Computed values

[r²SCAN] tetragonal BaTiO3 (No. 99) (remark: has imaginary modes): clamped-ion dielectric permittivity ε(∞) = 5.46, refr. index = 2.34, birefringence = 0.152, below-gap reflectance = 0.160, electronic polarizability = 9.26 Å³ per formula unit, highest polar longitudinal optical phonon frequency = 739 cm-1 [experiment: electronic permittivity = 5.8 (square of refractive index), refractive index = 2.4 (average), size of the birefringence = 0.097 (single crystal, at 450 nm)]
[r²SCAN] Ca3Ce2ZrN6 (No. 12), T = 300 K: wavenumber below which modes carry 50% of the heat in a polycrystal with 100 nm grains = 92 cm-1, wavenumber below which modes carry 90% of the heat in a polycrystal with 100 nm grains = 247 cm-1
[r2SCAN+rVV10] K4HgAs2 (No. 166), T = 300 K: third-order anharmonic force in classically sampled thermal configurations as a percent of the harmonic force = 28, percentage share of four-phonon interactions in the scattering of heat-conducting phonons = 10, Wigner coherence term as a percentage of total κ_L = 9
[r2SCAN+rVV10] In8As7P (F-43m): directionally averaged linear thermal expansion coefficient α_L at 100 K = 2.1 ×10⁻⁶ K⁻¹, directionally averaged linear thermal expansion coefficient α_L at 200 K = 4.4 ×10⁻⁶ K⁻¹, directionally averaged linear thermal expansion coefficient α_L at 300 K = 5.1 ×10⁻⁶ K⁻¹, directionally averaged linear thermal expansion coefficient α_L at 400 K = 5.4 ×10⁻⁶ K⁻¹, directionally averaged linear thermal expansion coefficient α_L at 500 K = 5.5 ×10⁻⁶ K⁻¹, directionally averaged linear thermal expansion coefficient α_L at 700 K = 5.6 ×10⁻⁶ K⁻¹